| Crystal | Symmetry | Case | Method | Remark | Isotropic hf interaction constant a of ⁶⁹Ga [MHz] | ⁶⁹Ga anisotropic hyperfine parameter b (A∥ = a + 2b) [MHz] |
|---|---|---|---|---|---|---|
| wurtzite GaN | P63mc | oxygen interstitial (O_i), charge -1, spin 1/2, about Cs symmetry, nucleus: Ga with 1 O at 1.80 Å and 3 N at 1.93 to 1.94 Å, 3.13 Å from the atom with the most spin | hybrid DFT (HSE06) | this charge is never the stable one; the isotropic part lacks core polarization | -33.7 | -1.43 |
| monoclinic Ga2O3 | - | zinc atom occupying a gallium lattice site (Zn_Ga), charge +1, spin 1, on the Ga site with 4 O at a mean 1.84 Å, about Cs symmetry, nucleus: Ga with 4 O at 1.82 to 1.87 Å, 3.23 Å from the atom with the most spin | DD-PBE0 on HSE06 geometries | the isotropic part lacks core polarization | -29.0 | 0.45 |